Zn<sub>4</sub>S<sub>2</sub>SeTe (space group I-4) by HSE06 -> lattice parameter along the a axis 5.673 angstrom, lattice constant c 11.32 angstrom, density ρ 4.853 g/cm3, average nearest-neighbor distance ⟨d<sub>NN</sub>⟩ 2.410 angstrom, mean separation ⟨d⟩ between zinc and its 4 closest neighbors 2.459 angstrom